trigonal GaB5P3As3 (P3m1, #156) by PET-OMat-S (machine-learned potential) -> shear modulus (Hill average) 87.33 GPa, Young's modulus (Hill average) 212.0 GPa, elastic constant C11 245.7 GPa, elastic constant C12 52.64 GPa, elastic constant C13 61.76 GPa, elastic constant C33 270.1 GPa